Al2Te5 [I4/m, #87] by LDA => m_h* (harmonic average over directions) 0.362 m_0
Ti3Co5Al2 [P4/mmm, #123] by PBEsol => polycrystalline transverse sound velocity 3.440 km s⁻¹, θ_D^el 497.8 K
WNiSi [Pnma, #62], (001)-oriented surface, 6.9 Å film by BEEF-vdW (remark: doubtful: it includes the strain energy of another functional's geometry) => surface formation energy 2.69 J/m²
Cs2Mo3As3 [P-6m2], Si substituting for As (site 2 of 2), 1 in 12 by PBEsol => energy of substitution 1.29 eV
HfMoSi4 [P4/mmm, #123] by PBEsol => enthalpy of formation -0.52 eV/atom
Ag8Zn2Ga, (001) film, about 12 Å thick (on the ordered crystal's own axes) by OFR2 => N(E) within ~0.2 eV of E_F 0.358 states/eV per atom
HfZrCoSi2 [C2/m, #12], (010)-oriented surface, 7.7 Å film by HSE06 (remark: doubtful: it includes the strain energy of another functional's geometry) => surface formation energy 2.69 J/m²
MgTl2Cl4 [C2/m, #12] by BLYP => calculated max. energy gap near E_F 3.419 eV, calculated gap between the highest occupied and lowest unoccupied levels 3.419 eV
Ag3Cu [P4/mmm, #123], (110)-oriented surface, 8.0 Å film by r2SCAN+SOC => WF 4.16 eV
Pt3S2Te3Se, sheet by PET-MAD-S 1.6 (machine-learned potential) => enthalpy of mixing from the two-dimensional end members Pt3S2Se4 and Pt3S2Te4 of the same structure type 5.919 meV/atom
MgZn5Te6 [P3m1, #156], Au_Zn (site 2 of 5), 1 in 15 by TASK (remark: doubtful) => net spin magnetic moment per cell 0.333 Bohr magnetons, maximum spin magnetic moment on a single atom 0.057 Bohr magnetons
Mg2SiO4 [P-3m1], Se substituting for Si, 1 in 6 by LAK (remark: doubtful: it includes the strain energy of another functional's geometry) => energy of substitution 8.62 eV
Ge6S3SeTe2 [P1, #1], Se_Te^0 (site 1 of 2), 24-atom cell by HSE06 => calculated max. energy gap near E_F 0.489 eV, calculated gap between the highest occupied and lowest unoccupied levels 0.489 eV
In7As4Sb3 [R3] by PET-OMat-S (machine-learned potential) => enthalpy of formation -0.17 eV/atom
MoCoPt14 [P4/mmm, #123], Co_Pt^0 (site 2 of 5), 32-atom cell, from the pure elements by optPBE-vdW (remark: doubtful: it includes the strain energy of another functional's geometry) => energy of formation 0.08 eV
Zr3Ta4C7 [Cm], Hf substituting for Zr (site 2 of 3), 1 in 9 by HSE06 => N(E) within ~0.4 eV of E_F 0.217 states/eV per atom
NbPtSi [Pnma, #62], (001)-oriented surface, 7.4 Å film by r2SCAN+rVV10 => WF 4.53 eV
Ga2TeS [Cm, #8], Si_Ga (site 1 of 6), 1 in 18 by LDA (remark: doubtful: it includes the strain energy of another functional's geometry) => energy of substitution 1.20 eV
VRh8, slab model of the (100) surface, about 8 Å thick ({110} on the underlying cubic axes) by PBEsol => WF 4.57 eV
Ni5Ga4Al [P4/mmm], (110) surface, 8.2 Å film by HSE06 (remark: doubtful) => N(E) within ~0.2 eV of E_F 0.395 states/eV per atom
LiLuTe2 [R-3m] by PET-OMAD-S (machine-learned potential) => bulk modulus 34 GPa
HfTi2SiC4 [P3m1, #156] by PBEsol => calculated smallest valence-to-conduction band gap at the same k-point 0.804 eV
RuRh3 [Pm-3m, #221], V_Rh^0, 32-atom cell by MS-PBEl => N(E) within ~0.4 eV of E_F 1.205 states/eV per atom
CaAu2Ge2 [I4/mmm], As substituting for Ge, 1 in 10 by HSE06 => energy of substitution -0.14 eV